Sc$_3$Ni$_4$Ge$_2$Si$_2$ [Immm, No. 71], neutral antisite silicon on the germanium sublattice, 33-atom cell, μ$_i$ = μ$_i$(pure element) by PET-OMat-S (machine-learned potential) -> energy of formation -0.11 eV